First-principles data

SrCo2N2 [I4/mcm], (100) surface, 12.0 Å film / r2SCAN / γ_surf 2.11 J/m2
2H-MoSe2 [P63/mmc] / PBEsol+SOC / theoretical maximum gap around the Fermi energy 0.812 eV / theoretical occupied-unoccupied gap 0.812 eV; vs experiment: band gap = 1.1 eV (2H, bulk, indirect)
ordered Hf0.5Zr2.5Ru2 [No. 123], (110) slab, film thickness 4.6 Å / r2SCAN / γ_surf 1.89 J/m2
ordered Pd5Se0.5S0.5 [No. 2] / PET-OMat-S (machine-learned potential) / formation enthalpy -0.09 eV/atom
NaO3Cl [P213], (001) surface, 9.9 Å film / r2SCAN+D3(BJ) / theoretical Eg^dir 6.075 eV
Ag2In2GeO6 [No. 12], neutral V_{In}, calculated in a cell of 33 atoms / DSH (remark: doubtful: the k-mesh, or the interpolation on it, may be too coarse) / theoretical occupied-unoccupied gap 0.498 eV
Ge2Bi2S2Te3 [R3m] / HSE06 / theoretical maximum gap around the Fermi energy 0.773 eV / theoretical occupied-unoccupied gap 0.773 eV
ordered Mg0.25Cd0.75S0.25Se0.75 [No. 8], (010) slab, film thickness 4.2 Å / HSEsol / conduction band minimum below the vacuum level 3.41 eV